Calculated properties

## Sb8Te3 in C2/m, neutral N interstitial, 33-atom cell
rev-vdW-DF2 results
density of states within about 0.4 eV of the Fermi level: 0.241 states/eV per atom

## hexagonal Y3RhAg2Ga3 in #189
PBEsol results
density of states within about 0.4 eV of the Fermi level: 0.778 states/eV per atom
shear modulus (Hill average): 27.03 GPa
Young's modulus (Hill average): 73.80 GPa
elastic constant C11: 122.2 GPa
elastic constant C12: 64.57 GPa
elastic constant C13: 84.80 GPa

## Y2AgCu4Ga3 in P-4m2, neutral Ga-on-Y antisite, 30-atom cell
BEEF-vdW results
density of states within about 0.4 eV of the Fermi level: 0.507 states/eV per atom

## NbRuCo4 in F-43m, Ir substituting for Co, 1 in 16
HISS results
remark: doubtful: the cells may be in different spin or electronic states, so their differences needn't come from the stated change
density of states within about 0.4 eV of the Fermi level: 0.346 states/eV per atom
spin polarisation near the Fermi level: -9.92 %
net spin moment of the cell: 33.07 μB
largest spin moment on one atom: 2.186 μB